DFT results

(010)-oriented orthorhombic MnCaO3 surface [Pnma] by r²SCAN (remark: may be polar) -> specific surface energy 1.43 J/m2
(10-11)-oriented trigonal TaTi5C3 surface [P-3m1] by r²SCAN -> specific surface energy 2.77 J/m2